pair of neutral Na and Ga atoms in vacuum, lowest electronic state found, spin-unrestricted / scalar-relativistic r2SCAN / net number of unpaired electrons at 0.45 Å 2 / net number of unpaired electrons at 0.5 Å 2 / net number of unpaired electrons at 0.6 Å 0.00 / net number of unpaired electrons at 0.7 Å 4 / net number of unpaired electrons at 0.8 Å 2 / net number of unpaired electrons at 0.9 Å 2
pair of neutral Na and Fe atoms in vacuum, lowest electronic state found, spin-unrestricted / scalar-relativistic r2SCAN / net number of unpaired electrons at 1.6 Å 3 / net number of unpaired electrons at 1.8 Å 3 / net number of unpaired electrons at 2 Å 3
pair of neutral B and Lu atoms in vacuum, lowest electronic state found, spin-unrestricted / scalar-relativistic r2SCAN / net number of unpaired electrons at 1 Å 0.00 / net number of unpaired electrons at 1.1 Å 0.00 / net number of unpaired electrons at 1.2 Å 0.00 / net number of unpaired electrons at 1.3 Å 0.00 / net number of unpaired electrons at 1.4 Å 0.00 / net number of unpaired electrons at 1.5 Å 0.00
pair of neutral Ru and Tl atoms in vacuum, lowest electronic state found, spin-unrestricted / scalar-relativistic Hartree-Fock (remark: unlike r2SCAN's) / net number of unpaired electrons at 1.6 Å 3 / net number of unpaired electrons at 2.2 Å 5
pair of neutral Mn and Br atoms in vacuum, lowest electronic state found, spin-unrestricted / scalar-relativistic r2SCAN / net number of unpaired electrons at 0.6 Å 2 / net number of unpaired electrons at 0.7 Å 2 / net number of unpaired electrons at 0.8 Å 0.00 / net number of unpaired electrons at 0.9 Å 2 / net number of unpaired electrons at 1 Å 2 / net number of unpaired electrons at 1.1 Å 4
an isolated pair of neutral Se and Ir atoms, lowest electronic state found, spin-unrestricted / scalar-relativistic LDA (remark: unlike r2SCAN's) / net number of unpaired electrons at 1.1 Å 1 / net number of unpaired electrons at 2 Å 1
pair of neutral H and Ti atoms in vacuum, lowest electronic state found, spin-unrestricted / scalar-relativistic r2SCAN / net number of unpaired electrons at 0.05 Å 5 / net number of unpaired electrons at 0.07 Å 5 / net number of unpaired electrons at 0.1 Å 5 / net number of unpaired electrons at 0.125 Å 5 / net number of unpaired electrons at 0.15 Å 5 / net number of unpaired electrons at 0.2 Å 3
pair of neutral P and Cu atoms in vacuum, lowest electronic state found, spin-unrestricted / scalar-relativistic MP2 (remark: unlike r2SCAN's) / net number of unpaired electrons at 0.8 Å 0.00